Calculated properties

Formula, Space group, Theory, "Resistivity times mean free path, ρλ (in the basal plane) [10⁻¹⁶ Ω m²]", "Resistivity times mean free path, ρλ (along c) [10⁻¹⁶ Ω m²]", Poisson's ratio (Hill average), Longitudinal speed of sound in a polycrystal [km/s], Transverse speed of sound in a polycrystal [km/s], Elastic Debye temperature [K]
Y3Ag2In, P4/mmm, DFT (PBEsol), 18.04, 18.79, 0.316, 4.014, 2.080, 240.9
La2Rh3Au, R-3m, DFT (PBEsol), 14.55, 15.75, 0.351, 4.269, 2.047, 257.5